Formula	System	Method	Remark	Result
amorphous InGaZnO4 (cooled at 270 K/ps)	O atom (of a hydroxyl; neighbours In at 2.12 Å (which has 5 O), Zn at 2.17 Å (5 O), In at 2.37 Å (6 O); H at 0.973 Å; 0.97 Å from the defect) at interstitial H (charge +1; as a hydroxyl; nearest metals Ga at 2.6 Å, Zn at 2.7 Å, In at 2.7 Å, In at 3.0 Å and In at 3.0 Å)	LAK with a full core hole on r2SCAN geometries	such values missed their lab check; a learned potential made the glass; includes a lasting rearrangement of the glass	O K-edge NEXAFS onset shift referenced to the same atom without the defect 1.53 eV; shift in the center of gravity of the O K-edge absorption relative to the same atom without the defect 0.99 eV
the reaction TiCpCl3(g) + 7/2 SiH4(g) → TiSi2(s) + 3/2 SiCl2(g) + 5/2 C2H2(g) + 7 H2(g)	-	optB88-vdW//rev-vdW-DF2	this method missed its lab check, putting depositions too far uphill	electronic energy of reaction 8.11 eV; ΔG_rxn (200 °C, each gas at 1 bar) 3.49 eV; ΔG_rxn (300 °C, each gas at 1 bar) 2.64 eV; ΔG_rxn (400 °C, each gas at 1 bar) 1.77 eV